Calculated properties

According to r²SCAN+rVV10, vacancy-ordered double perovskite Cs2PdBr6 (Fm-3m) has an E_form of -1.19 eV atom⁻¹.